compound; system; functional; remark; result
hydroxyl-covered monoclinic HfO2(-111) with OH densities of 2.3 nm⁻² (terminal) and 2.3 nm⁻² (bridging); "C atom (bonded to 3 H and Si; one of 3 alike) of intact adsorbed SiMe3(NMe2), adsorbed at a surface density of 0.76 × 10¹⁴ per cm²"; r2SCAN ΔSCF on r2SCAN+rVV10 geometries; its lab check passed, but had no case like this; core-level C 1s binding energy (from the vacuum level of the adsorbate-free surface, calibrated to one measured line) 289.55 eV
SiO2 (amorphous, dried, strained and exposed Si, free OH: 1.4/nm²); C atom (bonded to H, O and C) of intact adsorbed butanal, adsorbed at a surface density of 0.69 × 10¹⁴ per cm²; PBEsol ΔSCF on r2SCAN+rVV10 geometries; "its lab check passed, but had no case like this; one small patch, and a learned potential made the glass; the surface is metastable, as it has a lower form; at best metastable, as a reacted form is lower; less sure, as electrons probably drifted into a level that the hole pulls down"; core-level C 1s binding energy (from the vacuum level of the adsorbate-free surface, calibrated to one measured line) 294.18 eV
Si(100)-(2×1), with one OH and one H on each dimer, and every OH on the same side of the row; "C atom (in C11H24N3Zr; bonded to H, 2 C and Zr; one of 5 alike) of reacted ZrCp(NMe2)3 (turned into C11H24N3Zr (with H from the slab, on O)), coverage 0.85 per nm²"; r2SCAN ΔSCF on r2SCAN+rVV10 geometries; "its lab check passed, but had no case like this; other products may be lower"; core-level C 1s binding energy (from the vacuum level of the adsorbate-free surface, calibrated to one measured line) 289.48 eV
bare Ru(0001); "C atom (in CH3Zn; bonded to 3 H and Zn) of reacted ZnMe2 (split into CH3Zn (on Ru) and CH3 (on Ru)), coverage 0.99 per nm²"; RPBE ΔSCF on r2SCAN+rVV10 geometries; "its lab check passed, but had no case like this; other products may be lower; a charge-transfer final state, so the main line may lie higher"; core-level C 1s binding energy (from the Fermi level, calibrated to one measured line) 282.94 eV